{"compound": "Mn₄Si₇", "space_group": "P-4c2", "method": "DFT-r2SCAN", "theoretical bandgap energy [eV]": 1.00, "experiment": "band gap 0.6 eV (from intrinsic conduction above 500 C, compositions MnSi1.73 to MnSi1.75)"}
{"compound": "Ti₄O(0001) slab", "space_group": "R-3", "system": "slab: large", "method": "DFT-r2SCAN", "E_ads of CO (r2SCAN) [eV]": -3.944}
{"compound": "AgCu₂AsTe₄(213) slab", "space_group": "I-42m", "method": "r2SCAN+rVV10", "surface energy [J/m^2]": 0.46}
{"compound": "GdMnB4", "space_group": "Pbam", "system": "(211) surface", "method": "DFT-r2SCAN", "remark": "on (211), N next to Gd, H to B and Gd", "NH₃ dissociation barrier relative to the adsorbed molecule at the r2SCAN level [eV]": 0.71, "r2SCAN dissociative adsorption energy of NH₃ (adjacent fragments) [eV]": -1.25, "r2SCAN transition-state energy for NH₃ dissociation [eV]": -0.287}
{"compound": "Ba₂MgAsP", "space_group": "C2/m", "system": "carriers: holes", "method": "HSE06 with spin-orbit coupling where it matters, at 300 K", "valence-band DOS effective mass md* from HSE06 [mₑ]": 0.58}
{"compound": "Sm₂Ru₅Ga₉", "space_group": "I4/mmm", "method": "DFT-r2SCAN", "density [g/cm³]": 9.28, "decomposition energy ΔEd (compound minus competing phases) [meV atom⁻¹]": -23, "density of states at the Fermi energy [per eV per atom]": 0.20}
{"compound": "YRh6Sb4", "space_group": "P-6m2", "method": "DFT-r2SCAN", "K0 [GPa]": 168}
{"compound": "CaAl₂Ge₂(10-12) slab", "space_group": "P-3m1", "method": "DFT-r2SCAN", "surface energy [J/m^2]": 0.85}